Simulation summary

With rev-vdW-DF2, we obtain for Al3B3N4As2 in P3m1 (on the lattice of Al3B3N4P2) a calculated bandgap energy of 0.00 eV.
With SOGGA, we obtain for Pt<sub>7</sub>MnSi<sub>2</sub> in #139 a calculated bandgap energy of 0.00 eV.